Task: estimate the r²SCAN result for Ag2MgSiSe3S (space group Cm).
Answer: elastic constant C44 18.1 GPa, elastic constant C55 20.4 GPa, elastic constant C66 10.0 GPa, elastic constant C15 -0.7 GPa, elastic constant C25 -0.6 GPa and elastic constant C35 -0.5 GPa

Task: estimate the r²SCAN result for β-GaCo.
Answer: elastic constant C11 267 GPa, elastic constant C12 145 GPa and elastic constant C44 122 GPa

Q: What does r2SCAN+rVV10 give for PdBi14Br16 (space group P-1, triclinic)?
A: The elastic constant C11 is 26.6 GPa, the elastic constant C12 is 14.0 GPa, the elastic constant C13 is 16.4 GPa, the elastic constant C22 is 25.3 GPa, the elastic constant C23 is 14.3 GPa and the elastic constant C33 is 31.7 GPa.

Q: What does r²SCAN give for hexagonal GaMn3?
A: The elastic constant C11 is 162 GPa, the elastic constant C12 is 50.3 GPa, the elastic constant C13 is 37.1 GPa, the elastic constant C33 is 198 GPa and the elastic constant C44 is 60.9 GPa.

Task: estimate the r²SCAN result for Al18Ni3Co5 (space group Cm, monoclinic).
Answer: elastic constant C44 86.8 GPa, elastic constant C55 103 GPa, elastic constant C66 99.8 GPa, elastic constant C15 -5.5 GPa, elastic constant C25 7.7 GPa and elastic constant C35 -10.9 GPa

Task: estimate the r²SCAN result for Ga2MgSr2As4 (space group C2/m, monoclinic).
Answer: elastic constant C11 79.4 GPa, elastic constant C12 22.2 GPa, elastic constant C13 29.2 GPa, elastic constant C22 121 GPa, elastic constant C23 27.3 GPa and elastic constant C33 102 GPa

Task: estimate the r²SCAN result for SrAg2InGe (space group Imm2).
Answer: elastic constant C11 103 GPa, elastic constant C12 22.5 GPa, elastic constant C13 48.4 GPa, elastic constant C22 105 GPa, elastic constant C23 45.7 GPa and elastic constant C33 100 GPa

Q: What does r²SCAN give for GaScBi2O6 (space group P2_1/c, monoclinic)?
A: The elastic constant C46 is -3.8 GPa.

Q: What does r²SCAN give for ZnRh2Ni8 (space group C2/m, monoclinic)?
A: The elastic constant C44 is 137 GPa, the elastic constant C55 is 63.7 GPa, the elastic constant C66 is 134 GPa, the elastic constant C15 is -24.0 GPa, the elastic constant C25 is 1.8 GPa and the elastic constant C35 is 18.9 GPa.

Q: What does r²SCAN give for Ga9Mg2La3 (space group Immm, orthorhombic)?
A: The elastic constant C11 is 140 GPa, the elastic constant C12 is 51.0 GPa, the elastic constant C13 is 37.4 GPa, the elastic constant C22 is 93.5 GPa, the elastic constant C23 is 45.4 GPa and the elastic constant C33 is 110 GPa.

Task: estimate the r²SCAN result for AlY2 (space group Pnma, orthorhombic).
Answer: elastic constant C44 39.8 GPa, elastic constant C55 21.8 GPa and elastic constant C66 45.3 GPa

Q: What does r²SCAN give for RuMgAs (space group Pnma, orthorhombic)?
A: The elastic constant C11 is 221 GPa, the elastic constant C12 is 67.0 GPa, the elastic constant C13 is 83.9 GPa, the elastic constant C22 is 229 GPa, the elastic constant C23 is 131 GPa and the elastic constant C33 is 235 GPa.

Q: What does r²SCAN give for Pt2NiY3 (space group P2_1/m, monoclinic)?
A: The elastic constant C46 is 1.4 GPa.

Task: estimate the r²SCAN result for MgSc3O (space group Pmmm, orthorhombic).
Answer: elastic constant C11 156 GPa, elastic constant C12 61.2 GPa, elastic constant C13 16.3 GPa, elastic constant C22 159 GPa, elastic constant C23 52.5 GPa and elastic constant C33 138 GPa

Task: estimate the r²SCAN result for GaZr2 (space group I4/mcm, tetragonal).
Answer: elastic constant C11 163 GPa, elastic constant C12 83.1 GPa, elastic constant C13 84.2 GPa, elastic constant C33 183 GPa, elastic constant C44 84.9 GPa and elastic constant C66 50.6 GPa

Q: What does r²SCAN give for Ti2Se (space group C2/m, monoclinic)?
A: The elastic constant C11 is 138 GPa, the elastic constant C12 is 56.0 GPa, the elastic constant C13 is 38.4 GPa, the elastic constant C22 is 150 GPa, the elastic constant C23 is 59.7 GPa and the elastic constant C33 is 144 GPa.